Calculated properties

PBE0-D3(BJ)//ωB97X-D3(BJ) run on exchange reaction VCl4(g) + AlI3(g) → VCl3I(g) + AlClI2(g) (remark: not checked against measurements) finished: reaction enthalpy ΔHr (298 K) = -6.7 kJ/mol
r2SCAN on HSE06 geometries run on 4H-SiC [P63mc, hexagonal], Ti_Si–H_i center, 4H polytype, charge 0, spin 1/2, on the quasi-cubic site of Si, about Cs symmetry, nucleus: Ti with 1 H at 1.78 Å and 5 C at 1.98 to 2.55 Å, part of the defect and with the most spin (remark: transition-metal guests' couplings missed their lab check; this charge is never the stable one; the orbital term is left out, and may be large; in a test radical the isotropic part was over 25% off the all-electron value) finished: ⁴⁷Ti anisotropic hyperfine coupling b (A∥ = a + 2b) = 11.0 MHz
r2SCAN molecular dynamics run on chlorinated m-HfO2(-111) with 2.3 singly coordinated and 6.9 bridging Cl per nm², recoil ejection of O from the surface, θ = 25° from the outward normal, φ random over open azimuths, O with 3 O-Hf surface bonds sitting 2.20 Å beneath the highest atom, ER = 11.75 eV, 1.31 nm² cell, T = 0 K, one trajectory finished: O rise (t = 5.37 fs) = 0.57 Å, O rise (t = 10.55 fs) = 1.05 Å, O rise (t = 17.28 fs) = 1.51 Å, O rise (t = 27.72 fs) = 2.03 Å, O rise (t = 42.41 fs) = 2.58 Å, O rise (t = 54.99 fs) = 3.00 Å
optB86b-vdW on r2SCAN geometries run on Ti [P63/mmc, hexagonal], Cr_Ti finished: atomic magnetic moment of chromium = 2.35 μB
LDA run on monoclinic (P21/c) Hf0.5Zr0.5O2 with Ga on 6.25% of the cation sites and P on 6.25% of the cation sites, stress-free, one quasi-random Hf14Zr14Ga2P2O64 cell (remark: not checked against measurements) finished: smallest pseudocubic lattice constant = 5.065 Å, length of the middle pseudocubic axis = 5.095 Å, largest pseudocubic lattice parameter = 5.281 Å
PBEsol at r2SCAN's lattice run on monoclinic ZrO2 [P21/c], Be on Zr's site, charge -2, C1 symmetry, local vibrational mode: the 2nd highest of 2 (remark: its lab check passed, but had no case like this; may lie within the host's longitudinal optical band) finished: harmonic wavenumber = 847 cm-1
PBEsol run on a-InGaZnO4 (6.9 OH/nm²), band of the bend of OH bonded to Ga and In (the 4th highest in wavenumber of 5 such; one mode per cell) at the reacting site after the step O-SiH2(NEt2)* + H2O → O-SiH2(OH)* + HNEt2 (earlier: SiH2(NEt2)2 binds at O-H and loses NEt2 as HNEt2), 1.2 nm² per periodic cell (remark: such values missed their lab check in r2SCAN+rVV10; one small patch, and a learned potential made the glass; the product may have lower forms) finished: harmonic wavenumber = 797 cm-1
HSE06 on r2SCAN geometries run on amorphous mixed oxide of indium, gallium and zinc in the atomic proportions 5:1:3, O atom (bonded to 3 In and 1 Zn at 2.00 to 2.22 Å), defect-free quenched configuration #6 (remark: such values missed their lab check; a learned potential made the glass) finished: ¹⁷O QCC (C_Q) = 4.87 MHz